Calculations on LiMgRhO4 (space group Imma) with r²SCAN yield an electron effective mass of 10.00 m0.